Mo4V3 (I4/mmm); MACE-MPA-0 (machine-learned potential); bulk modulus: 279 GPa
Au4TiMg (Cmmm); MACE-MPA-0 (machine-learned potential); bulk modulus: 136 GPa
Mn2La2CGe2 (C2/m); MACE-MPA-0 (machine-learned potential); bulk modulus: 69 GPa
La3Mg4 (I4/mmm); MACE-MPA-0 (machine-learned potential); bulk modulus: 30 GPa
Cu4Na3KS4 (C2/m); PET-MAD-S 1.6+D3(BJ) (machine-learned potential); bulk modulus: 51 GPa
Cd3Zn3S2Te4 (Pm); PET-OMAD-S (machine-learned potential); bulk modulus: 49 GPa
IrCo4Ni3 (P3m1); DFT-PBEsol; bulk modulus: 247 GPa
NiPd2 (Immm); PET-OMat-S (machine-learned potential); bulk modulus: 169 GPa
Mo4N3 (Imm2); DFT-PBEsol; bulk modulus: 364 GPa
RuMn7Ta4Hf4 (P-43m); SevenNet-l3i5 (machine-learned potential); bulk modulus: 172 GPa
W3Hf3C4Si2 (P3m1); MACE-MPA-0 (machine-learned potential); bulk modulus: 224 GPa
ZnCd3S3Te (R3m); Stillinger-Weber (force field); bulk modulus: 62 GPa
Ru4NbHf5 (P4/mmm); PET-OMAD-S (machine-learned potential); bulk modulus: 171 GPa
Pt2La3Ca (Pmc21); DFT-PBEsol; bulk modulus: 54 GPa
MgFeIr2 (Fm-3m); DFT-r2SCAN; bulk modulus: 210 GPa
Zn8Hg2S2Te5Se3 (C2); Stillinger-Weber (force field); bulk modulus: 68 GPa